DFT results

Compound & System & Theory & Remark & Result \\
\hline
β-Si3N4(0001) surface with 6.0 NH2 and 6.0 NH groups per nm² & Mo atom (in F4H2MoN; bonded to 4 F and N, and to N of the surface) of the adsorbed product of the step N-MoF5* + NH3 → N-MoF4(NH2)* + HF (earlier: MoF6 binds at N-H and loses F as HF), coverage 0.67 per nm² & r2SCAN on r2SCAN+rVV10 geometries & the product may have lower forms & Bader charge of Mo (ground state) 2.80 e \\
aqueous etch step in which HF2⁻ breaks the Si-N bond of Si(NH2)2-NH in silicon nitride modeled as the ring cluster Si(NH2)2NH(SiH2NH)2 & 3 further explicit waters, etchant at 1 mol/L, associative path & PBE0-D3(BJ)/SMD//B3LYP-D4 & this method missed its lab check; ωB97M-V's Si-N barriers are far below those from measured etch rates & Gibbs energy barrier at 25 °C (largest rise from the reactants or any minimum reached first) 44.9 kJ/mol; log10 of the Eyring rate per bond in s⁻¹ (25 °C, 1 mol/L of etchant) 4.9 \\
single Ge dopant replacing a host atom 2.1 Å under the Mo(110) surface & - & r2SCAN+rVV10 on rescaled rev-vdW-DF2 geometries & the same calculation in rev-vdW-DF2 missed its lab check on pure metals; run without spin, though it may be magnetic & substitution energy (Ge taken from solid Ge, Mo returned to solid Mo) 0.18 eV; segregation energy (from the like site 4.4 Å deep, negative if this site is favored) 0.17 eV \\
gaseous Co(MeCp) & name: (methylcyclopentadienyl)cobalt & ωB97X-D3(BJ) & - & Hirshfeld charge on the Co atom 0.24 e; Hirshfeld charge on the methylcyclopentadienyl ligand -0.23 e; Hirshfeld spin population on the Co atom 1.88; Hirshfeld spin population on the methylcyclopentadienyl ligand 0.12 \\
zinc-blende GeSi & point defect Mg(Ge), ordered model, charge -2, no free-carrier scattering, 1e20 defects/cm³ & PBEsol (partly with r2SCAN force constants) + T-matrix and Boltzmann transport & the same calculation in r2SCAN missed its lab check on dopants that give free carriers; the change in the bonds probably reaches beyond the atoms calculated; the real, disordered material conducts heat much less well & mean phonon-defect scattering rate from the force-constant change alone (0.5 THz) 0.047 ns⁻¹; mean phonon-defect scattering rate from the force-constant change alone (1 THz) 0.87 ns⁻¹; mean phonon-defect scattering rate from the force-constant change alone (1.5 THz) 9.7 ns⁻¹; mean phonon-defect scattering rate from the force-constant change alone (2 THz) 160 ns⁻¹; mean phonon-defect scattering rate from the force-constant change alone (3 THz) 86 ns⁻¹; mean phonon-defect scattering rate from the force-constant change alone (4 THz) 74 ns⁻¹ \\
bare TiN(100) & reaction Mo(PhEt)2 → C16H19Mo* + H* (by C-H scission, on the surface's metal atoms; Mo(PhEt)2 = bis(ethylbenzene)molybdenum) at a full inhibitor layer of pyridine (bound by pyridine → C5H4N* + ½ H2; 4.5 per nm²), 1.78 nm² cell & r2SCAN+rVV10 & not checked against measurements; its electronic state is in doubt; other bonds change too; the inhibitors move aside, over an unknown barrier & activation barrier (from the adsorbed state) 2.67 eV \\
Si(111):H (1 H per top Si) & etch step (*Si)3Si• + NF3(g) → (*Si)3SiF + NF2(g) (the dangling bond taking F from NF3), 1.15 nm² cell & transition-state theory on HSE06-D3(BJ)//r2SCAN+rVV10 with a ωB97M-V cluster correction & r2SCAN+rVV10 missed its lab check on barriers; semilocal DFT tends to lower or remove radicals' barriers & log10 of the rate of crossing the barrier in s⁻¹ (from the gas at 1 Torr, per free site, 25 °C) -1.7; log10 of the rate of crossing the barrier in s⁻¹ (from the gas at 1 Torr, per free site, 250 °C) 0.4; log10 of the rate of crossing the barrier in s⁻¹ (from the gas at 1 Torr, per free site, 600 °C) 1.7; log10 of the rate constant of crossing the barrier in s⁻¹ (from the adsorbed state, 25 °C) 7.2 \\
oxygen vacancy near the a-Al2O3/a-SiO2 interface & 5.2 Å into the amorphous Al2O3 from interface 1, at a site bonded to 4 Al & TASK & one site in one model; not converged with the cell's size; the same calculation in HSE06 missed its lab check & effective correlation energy U (charge -1) -0.35 eV \\
the hcp Ru(0001) / 4 atomic planes of CsCl-type RuAl(110) / hcp Ru(0001) junction & listed from the bottom up, matched at 15:8:15 surface cells, strained by up to 2.6%, close-packed rows parallel & DFT-r2SCAN & an idealized interface & net Bader charge per area of the lower Ru -3.0 e/nm²; net Bader charge per area of the RuAl 6.0 e/nm²; net Bader charge per area of the upper Ru -3.0 e/nm² \\
beta-Ga2O3 & (N(O) + V(Ga)) complex, charge +3, spin 1/2, on the Ga site with 4 O at a mean 1.84 Å and the O site with 3 Ga at a mean 1.91 Å, about Cs symmetry, nucleus: Ga with 4 O at 1.83 to 1.86 Å, 5.49 Å from the atom with the most spin & PBEsol on HSE06 geometries & - & quadrupole coupling eQVzz/h of ⁶⁹Ga 17.6 MHz; net spin on the atom (in its Voronoi cell) 0.002 electrons \\
amorphous multicomponent oxide with In, Ga and Zn cations in a mole ratio of 1:3:2 & O atom (neighbours Ga at 1.88 Å (which has 5 O), Zn at 2.01 Å (4 O), Zn at 2.02 Å (4 O), Ga at 2.07 Å (4 O); 2.43 Å from the defect) at interstitial H (charge -1; as H on metal; nearest metals Ga at 1.5 Å, Zn at 2.6 Å, Ga at 3.0 Å, Ga at 3.0 Å and Ga at 3.1 Å) & HSE06 ΔSCF on r2SCAN geometries & not checked against measurements; a learned potential made the glass; usually not the lowest form at this charge; without the cell's charged background, about 0.2 eV higher per unit of positive charge & core-level O 1s binding-energy shift (relative to its element's mean in the defect-free film) -0.12 eV \\
gas-phase dissociation VEtCl3⁻ → VEtCl2 + Cl⁻ & - & ωB97M-V//ωB97X-D3(BJ) & not checked against measurements & dissociation energy at 0 K 3.03 eV \\
bare (0001) face of ruthenium & HfCl4 adsorbed on a full inhibitor layer of methanethiol (bound by MeSH → CH3S* + ½ H2; 6.3 per nm²), 1.57 nm² cell & transition-state theory on rev-vdW-DF2//r2SCAN+rVV10 & not checked against measurements; the inhibitors move aside, over an unknown barrier; with estimated vibrations & Arrhenius activation energy of molecular desorption (250 °C) 0.69 eV; log10 of the rate constant of molecular desorption in s⁻¹ (150 °C) 9.4; log10 of the rate constant of molecular desorption in s⁻¹ (250 °C) 11.0; log10 of the rate constant of molecular desorption in s⁻¹ (350 °C) 12.0 \\
otherwise hydrogen-terminated 4H-SiC(0001) surface with steps one bilayer high & reaction SiH2Cl* + H* → SiH2* + HCl(g) (elimination from an adsorbed fragment; the group's Cl leaves with the other site's H) at an atom of a step's edge and the lower terrace's nearest (C-SiH2Cl and Si-H), 2.62 nm² cell & r2SCAN+rVV10 & the reference surface relaxed to a lower form & zero-point correction to the activation barrier -0.14 eV; zero-point correction to the reaction energy (to the separated products) -0.12 eV \\
amorphous InGaZnO4 & Zn atom (bonded to 4 O; 3.64 Å from the defect) at an O vacancy (charge +2; the missing O was bonded to 1 In and 2 Zn; nearest metals In at 2.2 Å, Zn at 2.4 Å, Zn at 2.5 Å, Ga at 2.7 Å and Ga at 2.8 Å) & DFT-r2SCAN & such values missed their lab check; a learned potential made the glass & quadrupole coupling C_Q of ⁶⁷Zn -28.3 MHz; field-gradient asymmetry η 0.26 \\
amorphous GaZnO_x (Ga/Zn = 1/1) & O atom (bonded to 2 Ga and 1 Zn; to 2 Ga without the defect; 2.29 Å from the defect) at an O vacancy holding one H (charge +1; as H on metal; the missing O was bonded to 1 Ga and 3 Zn; nearest metals Zn at 1.7 Å, Zn at 1.8 Å, Zn at 2.6 Å, Ga at 3.2 Å and Ga at 3.2 Å) & LAK on r2SCAN geometries & such values missed their lab check; a learned potential made the glass; includes a lasting rearrangement of the glass & quadrupole coupling C_Q of ¹⁷O 5.24 MHz \\